Calculated properties

| formula | symmetry | case | theory | result |
|---|---|---|---|---|
| ordered Ta0.5Nb0.5P | Imm2 | under biaxial strain of +2% in the (100) plane | PBEsol | a 3.251 angstrom; cell length b 3.387 angstrom; c lattice constant 11.52 angstrom; density 8.790 g/cc; ⟨d_NN⟩ 2.533 angstrom; smallest first-neighbour distance of phosphorus 2.528 angstrom |
| Nb2MoN3 | P-6m2 | - | PBEsol | a 2.941 angstrom; c lattice constant 16.39 angstrom; density 8.759 g/cc; ⟨d_NN⟩ 2.170 angstrom |
| ordered Sn0.75Ge0.25O2 | Pmmm | - | PBE | a 3.169 angstrom; cell length b 6.689 angstrom; c lattice constant 6.756 angstrom; density 6.456 g/cc; ⟨d_NN⟩ 2.023 angstrom; smallest first-neighbour distance of tin 2.046 angstrom |
| LiBiTi2O6 | Pmm2 | - | PBE | a 3.720 angstrom; cell length b 7.588 angstrom; c lattice constant 4.876 angstrom; density 4.919 g/cc; ⟨d_NN⟩ 1.918 angstrom; smallest first-neighbour distance of lithium 1.985 angstrom |